{"formula": "CuAlTe2", "sg": "P-3m1", "xc": "HSE06 hybrid DFT", "remark": "without spin-orbit coupling", "computed E_gap [eV]": 0.09, "experiment": "CuAlTe2 (I-42d): band gap = 2.06 eV (approximate)"}
{"formula": "ThPd3Be2", "sg": "P6/mmm", "xc": "r2SCAN meta-GGA", "computed E_gap [eV]": 0.00}
{"formula": "KGd2H2Se2", "sg": "P63/mmc", "case": "(0001) surface", "xc": "r2SCAN meta-GGA", "surface energy [J m⁻²]": 0.54}
{"formula": "TlCu3S2(0 0 1)", "sg": "C2/m", "xc": "the study of adsorption in HSE06+D4 (starting from r2SCAN+rVV10's structures)", "E_ads of CO (HSE06+D4) [eV]": -0.26}